RbLaTa2O7 (P4/mmm) / DFT-PBEsol / cell parameter a 3.874 Å / c 11.18 Å / ρ$_{calc}$ 6.912 g cm⁻³ / mean nearest-neighbour (NN) spacing 2.107 Å; vs measured: a = 3.881, c = 11.121 Å (tetragonal layered perovskite, powder, X-ray diffraction)
HfZr$_6$TiN$_8$ (P2/m) / DFT-r2SCAN / cell parameter a 5.562 Å / b 3.207 Å / c 10.66 Å / ρ$_{calc}$ 7.853 g cm⁻³ / mean nearest-neighbour (NN) spacing 2.252 Å / angle β between the conventional lattice vectors a and c 99.92 °
HfWCN (P3m1), +0.5% [0001] uniaxial strain / DFT-PBEsol / cell parameter a 2.969 Å / c 5.799 Å / ρ$_{calc}$ 14.56 g cm⁻³ / mean nearest-neighbour (NN) spacing 2.206 Å / minimum distance from W to its nearest neighbors 2.160 Å / maximum first-shell bond length around tungsten 2.187 Å
tetragonal Mo$_2$B, biaxial ε$_∥$ = -1%, (001) plane / DFT-r2SCAN / cell parameter a 5.490 Å / c 4.798 Å / ρ$_{calc}$ 9.312 g cm⁻³ / mean nearest-neighbour (NN) spacing 2.365 Å / minimum distance from Mo to its nearest neighbors 2.365 Å / maximum first-shell bond length around molybdenum 3.037 Å; vs measured: unstrained Mo2B (CuAl2 type, I4/mcm): a = 5.543, c = 4.735 Å; unstrained Mo2B (tetragonal, I4/mcm): density 9.26 g/cm³